Computed values

r²SCAN+rVV10 run on Hf1 N2 Zn1 [P3m1, No. 156] finished: volume per atom = 12.0 Å³/atom
r2SCAN run on In2 Li1 Rh1 [Fm-3m, No. 225] finished: density = 8.35 g/cm³, energy above the lowest-energy combination of other phases = -20 meV per atom, cohesive energy (E_coh) = 3.45 eV per atom, density of states at the Fermi level = 0.35 per eV per atom
r²SCAN+U run on Ca16 Cr15 O48 Ta1 [P-1, No. 2] finished: E_form = -2.71 eV per atom
an optimally tuned hybrid (PBE-based, with a spin-orbit correction) run on MgZnSnO4 [P4322] finished: calculated difference between the minimum direct gap and the fundamental gap with the optimally tuned hybrid functional = 0.17 eV